Calculated properties

PdPt4 (space group Immm), interstitial H by r2SCAN meta-GGA => E_bind (single H interstitial) -0.25 eV, ΔV_rel(H_i) 3.8 Å^3, Δμ_tot of the cell upon incorporation of a single H atom -0.55 μB